crystal  space group  system  functional  remark  result  observed
Sr2ZrTiO6  P4/mcc  -  PW91  -  electron effective mass m* 0.78 m₀  -
Hf$_2$ZrS$_2$Se$_4$  -  sheet, uniaxially strained in-plane by +2.25%, normal to a shortest lattice vector  r²SCAN  -  lattice parameter along the a axis 6.455 Å; unit-cell edge length b 11.49 Å; mean nearest-neighbour distance 2.607 Å; height difference Δz between the highest and lowest atoms 3.124 Å; distance from sulfur to the closest atom in its first coordination shell 2.541 Å; distance from S to its farthest first-shell neighbor 2.584 Å  -
copper monotelluride  P6$_3$/mmc  -  rev-vdW-DF2  -  electronic density of states near the Fermi level (within about 0.2 eV) 0.489 states/eV per atom; average band velocity magnitude at E$_F$ 7.560 10⁵ m/s; Hill shear modulus 18.91 GPa; modulus of elasticity (Hill average) 52.55 GPa; VRH Poisson's ratio 0.389; longitudinal sound speed in the polycrystalline material 3.677 km/s  -
WTa$_3$Se$_4$Te$_4$  P3m1  +1.5% [0001] uniaxial strain  rVV10  -  lattice parameter along the a axis 3.569 Å; unit-cell edge length c 27.73 Å; density 8.433 g/cm³; mean nearest-neighbour distance 2.707 Å; distance from tantalum to the closest atom in its first coordination shell 2.627 Å; distance from Ta to its farthest first-shell neighbor 2.831 Å  -
PbS  Fm-3m  on the lattice of PbSe  GW (G0W0@PBE)  -  calculated bandgap 1.10 eV  unstrained PbS (NaCl type, Fm-3m): band gap 0.42 eV (300 K, direct)
TiW  Cmmm  +2% biaxial strain in the (001) plane, other dimensions held  PBEsol  -  mean nearest-neighbour distance 2.724 Å; distance from titanium to the closest atom in its first coordination shell 2.724 Å; distance from Ti to its farthest first-shell neighbor 2.807 Å  -
Cd$_2$HgS$_2$Se  P3m1  (0001) biaxial strain, ε = -0.8%  Stillinger-Weber (force field)  without LO-TO splitting  maximum zone-center phonon frequency (no LO-TO splitting) 373 cm-1  -
CoNi$_4$Si$_{10}$  I4/m  (001) biaxial strain, ε = +2%  PBEsol  doubtful  elastic strain energy 5.953 meV/atom  -
Cd$_4$GeSiO$_8$  P3m1  -  PBEsol  without LO-TO splitting  maximum zone-center phonon frequency (no LO-TO splitting) 880 cm-1  -
CuPt-ordered In2AsSb  R3m  +1.6% biaxial strain in the (11-20) plane, other dimensions held  PBEsol  -  elastic strain energy 5.412 meV/atom; average in-plane stress (σ$_{xx}$ + σ$_{yy}$)/2 (tensile > 0) 1.685 GPa  -
MnGa$_2$SnO$_6$  P$\bar{6}$m2  -  PBEsol  -  E$_{form}$ -1.50 eV/atom  -
In2Al3As3Sb2  R3m  -  MACE-MPA-0 (machine-learned potential)  -  Hill shear modulus 20.80 GPa; modulus of elasticity (Hill average) 55.03 GPa; second-order elastic constant C$_{11}$ 83.49 GPa; second-order elastic constant C$_{12}$ 34.53 GPa; second-order elastic constant C$_{13}$ 33.33 GPa; second-order elastic constant C$_{33}$ 98.21 GPa  -
baddeleyite-type hafnium oxide  -  -  GW (G0W0@PBE)  -  calculated bandgap 5.65 eV  band gap 5.7 eV (monoclinic)
Ta$_3$Nb$_4$Ru$_7$  P4mm  -  PBE  -  lattice parameter along the a axis 3.060 Å; unit-cell edge length c 24.01 Å; density 11.98 g/cm³; mean nearest-neighbour distance 2.719 Å; distance from ruthenium to the closest atom in its first coordination shell 2.666 Å; distance from Ru to its farthest first-shell neighbor 3.269 Å  -
Al$_4$As$_3$Sb  Cm  (010) biaxial strain, ε = -0.5%  HSE06@PBE  -  calculated bandgap 1.69 eV  -
GeSiO$_4$  Cm  ordering with Cm symmetry, 50% of pairs unlike  PBE  -  calculated bandgap 4.03 eV  -
LaNdCuO$_4$  I4mm  -1.6% [110] uniaxial strain  PBE  -  lattice parameter along the a axis 3.960 Å; unit-cell edge length c 12.35 Å; density 7.047 g/cm³; mean nearest-neighbour distance 2.184 Å; distance from copper to the closest atom in its first coordination shell 1.980 Å; distance from Cu to its farthest first-shell neighbor 1.980 Å  -
TlScTe$_2$  R$\bar{3}$m  -  revPBE  doubtful: the gap is so narrow that the bands may be crossed or inverted  calculated bandgap 0.12 eV  -
Nb$_2$S$_5$  I4/mmm  -  optB88-vdW  -  electronic density of states near the Fermi level (within about 0.2 eV) 0.464 states/eV per atom  -
Cs$_2$MnNiF$_6$  R3m  -  PBE+U  -  cell volume per atom 17.3 Å³ per atom  -
CdB$_2$ZrO$_6$  R$\bar{3}$  -  PBEsol  -  harmonic mean of the directional hole effective masses 1.157 m₀  -
PtNi$_3$Ge$_4$  Pm  -  PBEsol  -  cell volume per atom 13.9 Å³ per atom  -
GaTaCGe  R3m  -  SevenNet-l3i5 (machine-learned potential)  -  E$_{form}$ 0.14 eV/atom  -
Ni$_2$InSb  Pmma  +2% [001] uniaxial strain  PBE  -  distance from Ni to its farthest first-shell neighbor 2.657 Å; mean strain normal to the load axis -0.643 %  -